DFT results

compound  symmetry  functional  result
Cs2MgBrCl3  Immm  HSE  average nearest-neighbor distance for bromine atoms 2.698 Å
AtBr2Cl  Cmc2_1  rVV10  average nearest-neighbor distance for bromine atoms 2.792 Å
CsBr2  C2/m  HSE  average nearest-neighbor distance for bromine atoms 2.693 Å
OsO2BrCl  Fmm2  r2SCAN+D3(BJ)  average nearest-neighbor distance for bromine atoms 2.490 Å
ordered MoBr3.5Cl0.5  Cm  r2SCAN+rVV10  average nearest-neighbor distance for bromine atoms 2.517 Å; average nearest-neighbor distance for chlorine atoms 2.374 Å
CsPbInBr5Cl  P1  GGA-PBEsol  average nearest-neighbor distance for bromine atoms 2.688 Å
K2AuBr5  C2/m  HSE  average nearest-neighbor distance for bromine atoms 2.604 Å
CsFeI2Br  C2/m  GGA-PBEsol  average nearest-neighbor distance for bromine atoms 2.401 Å; average nearest-neighbor distance for iodine atoms 2.570 Å